Simulation summary

formula & space group & case & functional & remark & result \\
\hline
4H-SiC & P63mc & S on C's site next to interstitial O, 4H polytype, charge +1, spin 1/2, on the quasi-cubic site of C, about C1 symmetry, nucleus: C with 4 Si at 1.87 to 1.89 Å, 2.75 Å from the atom with the most spin & PBEsol on HSE06 geometries & this charge is never the stable one & carbon-13 contact hyperfine coupling 20.0 MHz; dipolar part of the ¹³C hyperfine interaction, (A∥ − A$_{iso}$)/2 4.84 MHz; Voronoi atomic spin population ρ 0.047 electrons \\
diamond (C) & - & O–Sn defect pair (O$_\text{C}$–Sn$_\text{C}$), charge +1, spin 1/2, about Cs symmetry, nucleus: C with 4 C at 1.51 to 1.56 Å, 1.51 Å from the atom with the most spin & r2SCAN on HSE06 geometries & in a test radical the isotropic part was over 25% off the all-electron value & carbon-13 contact hyperfine coupling -19.2 MHz; dipolar part of the ¹³C hyperfine interaction, (A∥ − A$_{iso}$)/2 -0.64 MHz \\